Simulation summary

We ran r2SCAN+U on CoBe₄CuO₆ (#164) and found that its shear modulus is 119 GPa and its Young's modulus is 301 GPa.

When InPS (#62) is calculated with r2SCAN+rVV10, the shear modulus is 20 GPa and the Young's modulus is 49 GPa.

When TlSe-type InTlSe₂ is calculated with DFT (r2SCAN), the shear modulus is 14 GPa and the Young's modulus is 36 GPa.

We ran DFT (r2SCAN) on ZnRh₂LiCs₂As₂Se₂ (#115) and found that its shear modulus is 27 GPa and its Young's modulus is 66 GPa.